First-principles data

HfTi2Cu3Ga3 (space group Amm2) / r²SCAN / average bond length from Ti to its 15 closest atoms: 2.951 Å